Computed values

DFT (PBEsol) gives the (100) surface of AgCu3 (P4/nmm) (6.8 Å film) a surface energy of 1.58 J/m². SevenNet-l3i5 (machine-learned potential) gives HfNb7C6Si2 (P3m1) a shear modulus (Hill average) of 106.5 GPa, a Young's modulus (Hill average) of 272.5 GPa, an elastic constant C11 of 350.6 GPa, an elastic constant C12 of 139.9 GPa, an elastic constant C13 of 151.6 GPa and an elastic constant C33 of 272.5 GPa. DFT (PBEsol) predicts that tetragonal Au4RuSc5 (P4/mmm) has an elastic constant C33 of 154.2 GPa, an elastic constant C44 of 50.94 GPa and a Poisson's ratio (Hill average) of 0.352. vdW-DF2 gives a (010) slab of monoclinic AlIn4As3Sb2 (Cm) (8.7 Å thick film) an ionization potential of 5.10 eV. r2SCAN meta-GGA predicts that rhombohedral Ga2CaAs2O7 (R32) has a lattice constant a of 5.174 Å and a lattice constant c of 23.59 Å. r2SCAN meta-GGA gives substitutional hydrogen on the oxygen site (2-fold site) in rhombohedral Ba3As2O8 (R-3m) (1-in-16 replacement) a net spin moment of the cell of 1.002 μB. DFT (PBEsol) predicts that substitutional bismuth on the molybdenum site (site 2 of 2) in monoclinic Mo2Zn3O9 (P2_1/m) (1-in-4 replacement) has a net spin moment of the cell of 0.999 μB and a largest spin moment on one atom of 0.189 μB. DFT (PBEsol) predicts that xifengite (Fe5Si3) has a density of states within about 0.4 eV of the Fermi level of 0.917 states/eV per atom, a spin polarisation near the Fermi level of -30.73 % and a largest spin moment on one atom of 1.695 μB. In experiments on it, the ordered moment is 1.05 μB (D8_8 (Mn5Si3 type), for Fe, 0 K, 4d site). PET-OMAD-S (machine-learned potential) gives substitutional copper on the cadmium site (site 1 of 2) in orthorhombic ordered Mg0.25Cd0.75Te (Amm2) (1-in-12 replacement) a substitution energy of 1.00 eV. DFT (PBEsol) gives tetragonal In2TeS4 (I4/m) a bulk modulus of 20 GPa. rVV10 gives CdCl2-type NiO2 a mean electron effective mass of 0.82 electron masses. HSE06+D3(BJ) predicts that a sheet of BaBi2F12 (P-1) (1 layer) has an ionization potential of 12.29 eV.